Computed values

According to B2GP-PLYP-D3(BJ)//ωB97X-D3(BJ), the gas-phase reaction e + Ru(CO)2 → CO⁺ + Ru(CO) + 2e (remark: not checked against measurements) has a thermochemical threshold Eth(0 K) of 16.11 eV.
At the ωB97X-D3(BJ) level, gaseous MoCl5(NHMe) (name: pentachloro(methylamido)molybdenum) shows a center-to-ligand d_min(Mo–Cl) of 2.266 Å, a longest Mo–Cl distance from the central atom to a ligand of 2.318 Å, a R_Mo–N of 1.917 Å, a smallest angle subtended at molybdenum by two bonded chlorine atoms of 83 degrees, a largest angle subtended at Mo by two Cl atoms of 171 degrees and a θ_min(Cl–Mo–N) of 84 degrees.
According to ωB97M-V/SMD//B3LYP-D4 with no outer waters, the water-solvated [Bi(HO2)2(H2O2)(OH)] complex (distorted seesaw, singlet, ligand bound by 2 O and 1 OH, protonated at O ×3 and coordinated O; ligand, in any protonation state: peroxide) has a HOMO energy level (E_HOMO) of -9.715 eV, a LUMO level (possibly a diffuse orbital) of 0.529 eV, a continuum solvation energy of -152.8 kJ/mol and a total dipole moment of 7.41 D.
At the transition-state theory on rev-vdW-DF2//r²SCAN+rVV10 (no better than guessing on published processes) level, the initial uptake of tetrakis(dimethylamido)zirconium with no inhibitor on TiN(111) bearing a full monolayer of O on the next N sites, one third of them capped with H, vs. amorphous SiO2 at 4.1 OH/nm² (precursor gas at 10 Pa) (remark: this method missed its lab check on sticking probabilities; first steps on ideal surfaces, not a film's selectivity; one patch of a glass that a learned potential made; the slab has a lower form; this approach missed its lab check on selectivity; uptake on SiO2 may be too high; uptake on oxidised TiN is rough) shows a log₁₀ of the uptake selectivity ratio, oxidized TiN over SiO2, at 150 °C of 0.0, a log₁₀ of the uptake selectivity ratio, oxidized TiN over SiO2, at 250 °C of 0.0 and a log₁₀ of the uptake selectivity ratio, oxidized TiN over SiO2, at 350 °C of 0.0.